Calculated properties

According to MACE-MPA-0 (machine-learned potential), Cu3NiRu2W2 (#65) has a total energy with respect to the Fmmm-ordered phase of -5.240 meV atom⁻¹.

According to SevenNet-0+D3(BJ) (machine-learned potential), Ca2Cl3Cs2FH2 (#12) has a total energy with respect to the Fmmm-ordered phase of 13.45 meV atom⁻¹.

According to GGA-PBEsol, Br2I2K2Te (#38) has a total energy with respect to the Fmmm-ordered phase of 14.34 meV atom⁻¹.

According to mBEEF, Ti3NbMn4 (Pmmm) (remark: doubtful: it includes the strain energy of another functional's geometry) has a total energy with respect to the Fmmm-ordered phase of 3.861 meV atom⁻¹.

According to HSE03+SOC, In3PbRu2 (#53) (remark: doubtful: it includes the strain energy of another functional's geometry) has a total energy with respect to the Fmmm-ordered phase of 4.960 meV atom⁻¹.